{"compound": "rubidium silver fluoride (Rb2AgF5)", "space_group": "P4/mmm, no. 123", "method": "r²SCAN shifted to the HSE06 gap", "calculated onset above band gap [eV]": 0.57, "onset of direct absorption at 10 per μm [eV]": 2.76, "direct absorption at 589 nm [per μm]": 0.00, "efficiency of an ideal solar cell 0.5 μm thick by direct absorption [%]": 6.3}
{"compound": "actinium zinc chromium oxide (Ac2ZnCrO6)", "space_group": "P4/mmm, no. 123", "method": "r²SCAN+U shifted to the HSE06 gap", "calculated onset above band gap [eV]": 0.83, "onset of direct absorption at 10 per μm [eV]": 4.34, "direct absorption at 589 nm [per μm]": 0.20, "efficiency of an ideal solar cell 0.5 μm thick by direct absorption [%]": 9.7}
{"compound": "thallium strontium bismuth oxide (Tl3Sr2BiO8)", "space_group": "R3m, no. 160", "method": "r²SCAN shifted to the HSE06 gap", "calculated onset above band gap [eV]": 0.09, "onset of direct absorption at 10 per μm [eV]": 2.98, "direct absorption at 589 nm [per μm]": 0.00, "efficiency of an ideal solar cell 0.5 μm thick by direct absorption [%]": 12.7}
{"compound": "Rb2CmF6", "space_group": "P-62m, no. 189", "method": "r²SCAN shifted to the HSE06 gap", "calculated onset above band gap [eV]": 0.05, "onset of direct absorption at 10 per μm [eV]": 1.99, "direct absorption at 589 nm [per μm]": 18, "efficiency of an ideal solar cell 0.5 μm thick by direct absorption [%]": 22.3}
{"compound": "calcium bismuth nickel oxide (CaBiNiO5)", "space_group": "P2_1/c, no. 14", "method": "r²SCAN+U shifted to the HSE06 gap", "calculated onset above band gap [eV]": 0.19, "onset of direct absorption at 10 per μm [eV]": 3.16, "direct absorption at 589 nm [per μm]": 0.00, "efficiency of an ideal solar cell 0.5 μm thick by direct absorption [%]": 9.6}
{"compound": "lithium thallium silver fluoride (LiTl2AgF8)", "space_group": "P-1, no. 2", "method": "r²SCAN shifted to the HSE06 gap", "calculated onset above band gap [eV]": 0.12, "onset of direct absorption at 10 per μm [eV]": 4.93, "direct absorption at 589 nm [per μm]": 4.6, "efficiency of an ideal solar cell 0.5 μm thick by direct absorption [%]": 29.4}
{"compound": "Cs3Te2OF10", "space_group": "I4/mmm, no. 139", "method": "r²SCAN shifted to the HSE06 gap", "calculated onset above band gap [eV]": 0.11, "onset of direct absorption at 10 per μm [eV]": 1.22, "direct absorption at 589 nm [per μm]": 0.00, "efficiency of an ideal solar cell 0.5 μm thick by direct absorption [%]": 6.8}
{"compound": "Zr2Pt2GaBi intermetallic", "space_group": "I-42d, no. 122", "method": "r²SCAN shifted to the HSE06 gap", "calculated onset above band gap [eV]": 0.36, "onset of direct absorption at 10 per μm [eV]": 1.85, "direct absorption at 589 nm [per μm]": 21, "efficiency of an ideal solar cell 0.5 μm thick by direct absorption [%]": 22.2}